Calculated properties

HfZrSnS6 (space group P3m1) (+1% biaxial strain in the (0001) plane) was studied in PBE+D3(BJ), where its strain perpendicular to the (0001) plane equals -0.494 %.
ScAlAs2 (space group P4/mmm) was studied in PBEsol, where its V/N equals 19 A^3/atom.
Within PET-OMat-S (machine-learned potential), CuCo6Ni (space group Pm) (remark: without LO-TO splitting) is found to have a highest Γ-point phonon frequency of 282 cm⁻¹.
ordered PbSe0.6Te0.4 (space group C2/m) (-0.8% biaxial strain in the (0001) plane) was studied in r2SCAN, where its calculated bandgap equals 0.7 eV.
BaMgSeTe (space group R3m) was studied in SevenNet-l3i5+D3(BJ) (machine-learned potential), where its V/N equals 30 A^3/atom.
Within PBE, Cu2ZnTiS4 (space group Pmn21) is found to have a directionally averaged hole effective mass (harmonic mean) of 0.901 m0.
GaAlO3 (space group R3c) (-3% uniaxial strain along [0001]) was studied in PBEsol, where its unit cell dimension a equals 4.922 Å, its length of lattice vector c equals 12.81 Å, its ρ_calc equals 5.365 g/cm3, its average nearest-neighbor distance equals 1.878 Å, its shortest Ga–neighbor distance in the first coordination shell equals 1.910 Å and its longest Ga bond length in the first coordination shell equals 2.090 Å.
ordered Mo0.75W0.25S1.25Se0.75 (space group P3m1) (-0.8% biaxial strain in the (0001) plane) was studied in GFN1-xTB (tight binding) (remark: doubtful: it relaxed to a cell whose proportions differ from the given one's by over 8%), where its calculated minimum direct band gap equals 0.985 eV.